Calculated properties

Formula	System	Method	Remark	Result
amorphous Si3N4 with 4.3 NH2 and 4.3 NH per nm², carrying the product of Ru(chd)(CO)3 → Ru(chd)(CO)2* + CO	reaction Ru(chd)(CO)2* + H2 → Ru(chd)(CO)(H2)* + CO (with the co-reactant's H-H bond parted), lateral cell area 1.16 nm², under 10 Pa of gas	transition-state theory on HSE06-D3(BJ)//r2SCAN+rVV10	not checked against measurements; a lower path may exist; its edge-sharing tetrahedra may be unusually reactive; one patch of a glass that a learned potential made; the slab has a lower form; with estimated vibrations	log10 of the net rate per site in s⁻¹, ignoring competing reactions (150 °C) -15.0; log10 of the net rate per site in s⁻¹, ignoring competing reactions (250 °C) -11.4; log10 of the net rate per site in s⁻¹, ignoring competing reactions (350 °C) -8.9; log10 of the net rate per site in s⁻¹, ignoring competing reactions (450 °C) -7.1
amorphous SiO2 surface with an OH density of 4.1 nm⁻²	reaction [C2H2N3]* + MoO2Cl2 → Cl* + [C2H2N3]MoO2Cl at a full inhibitor layer of 1,2,4-triazole (bound by triazole + OH* → C2H2N3* + H2O; 3.4 per nm²), less one molecule per cell,, lateral cell area 1.45 nm², under 10 Pa of gas	transition-state theory on rev-vdW-DF2//r2SCAN+rVV10	not checked against measurements; one patch of a glass that a learned potential made; the slab has a lower form; with estimated vibrations	log10 of the net rate per site in s⁻¹, ignoring competing reactions (250 °C) -2.6; log10 of the net rate per site in s⁻¹, ignoring competing reactions (400 °C) -2.2; log10 of the net rate per site in s⁻¹, ignoring competing reactions (550 °C) -1.9
bare Ru(0001) surface	reaction Hf(NEtMe)4 → C12H31HfN4* + H* (by C-H scission; Hf(NEtMe)4 = tetrakis(ethylmethylamido)hafnium) at a full inhibitor layer of butanal (bound by butanal → C4H7O* + ½ H2; 3.8 per nm²), less one molecule per cell,, lateral cell area 1.57 nm², under 10 Pa of gas	transition-state theory on r2SCAN+rVV10	not checked against measurements; assumes that the H is carried off; the inhibitors move aside, over an unknown barrier; with estimated vibrations	log10 of the net rate per site in s⁻¹, ignoring competing reactions (150 °C) -1.9; log10 of the net rate per site in s⁻¹, ignoring competing reactions (250 °C) -2.9; log10 of the net rate per site in s⁻¹, ignoring competing reactions (350 °C) -3.5